DFT results

Crystal & Space group & Case & Functional & Result \\
\hline
FePtCu$_{2}$ & #99 & (110)-oriented surface, film 3.8 angstroms in thickness & EAM (force field) & surface energy 2.14 J/m2 \\
D022 VPd$_{3}$ & - & W$_\text{V}$, site fraction 1/8 & r2SCAN & density of states within about 0.4 eV of the Fermi level 0.818 states/eV per atom; spin polarisation near the Fermi level 37.02 %; largest spin moment on one atom 1.617 μB \\